Simulation summary

compound & case & method & remark & mean phonon-defect scattering rate (2 THz) [ns⁻¹] & mean phonon-defect scattering rate (3 THz) [ns⁻¹] & mean phonon-defect scattering rate (4 THz) [ns⁻¹] & mean phonon-defect scattering rate (6 THz) [ns⁻¹] & mean phonon-defect scattering rate (8 THz) [ns⁻¹] & mean phonon-defect scattering rate (12 THz) [ns⁻¹] \\
\hline
4H-SiC & lithium at the silicon position, polytype 4H, cubic (k) Si site, charge state -3, N$_{def}$ = 1E20 cm^-3, carrier scattering of phonons omitted & PBEsol (partly with r2SCAN force constants) + T-matrix and Boltzmann transport & the same calculation in r2SCAN missed its lab check on dopants that give free carriers; the defect's scattering is probably a little low & 0.22 & 1.1 & 3.2 & 18 & 79 & 64 \\